Fm-3m PbS(110) on R-3c PrAlO3(11-20) / r²SCAN+rVV10 with HSE06 band edges (remark: 4f levels left out; this method missed its lab check) / conduction band offset of PbS with respect to PrAlO3 -2.45 eV
cubic GaP (110) covered by cubic SiGe (110) / hybrid DFT (HSE06) (remark: not checked against measurements) / conduction band offset of SiGe with respect to GaP -0.36 eV
tetragonal CaO2 (001) covered by tetragonal Ba4Sb2O (001) / r²SCAN+rVV10 with HSE06 band edges (remark: this method missed its lab check) / conduction band offset of Ba4Sb2O with respect to CaO2 -0.65 eV
rhombohedral Bi2GeTe4 (0001) covered by rhombohedral NaInS2 (10-14) / r²SCAN+rVV10 with HSE06 band edges (remark: this method missed its lab check) / conduction band offset of NaInS2 with respect to Bi2GeTe4 1.85 eV
cubic Sc2O3 (100) covered by orthorhombic Ba2ZnSb2 (010) / r²SCAN+rVV10 with HSE06 band edges (remark: this method missed its lab check) / conduction band offset of Ba2ZnSb2 with respect to Sc2O3 -0.83 eV
hexagonal ZnS (10-10) [4H polytype] covered by rhombohedral TlBiS2 (01-12) / r²SCAN+rVV10 with HSE06 band edges (remark: this method missed its lab check) / conduction band offset of TlBiS2 with respect to ZnS -2.11 eV
rhombohedral Bi2GeTe4 (0001) covered by cubic CeO2 (111) / r²SCAN+rVV10 with HSE06 band edges (remark: this method missed its lab check) / conduction band offset of CeO2 with respect to Bi2GeTe4 1.15 eV
orthorhombic Ba3P4 (010) covered by cubic CsPbBr3 (100) / r²SCAN+rVV10 with HSE06 band edges (remark: this method missed its lab check) / conduction band offset of CsPbBr3 with respect to Ba3P4 -0.63 eV